DFT results

| compound | case | theory | remark | barrier for the reverse step, starting from the adsorbed products [eV] |
|---|---|---|---|---|
| α-cristobalite SiO2(101) with 4.9 single silanols per nm² | etch step (*O)3Si(OH) + HCl(g) + H2O(g) → (*O)3SiCl + H2O(g) + H2O(g) (HCl replacing OH, with H2O as the proton's relay), 1.63 nm² cell | RPBE//r²SCAN+rVV10 | r2SCAN+rVV10 missed its lab check on barriers; a higher saddle may lie on the way; the saddle covers only a later part of the step; the saddle covers only part of the step | 0.59 |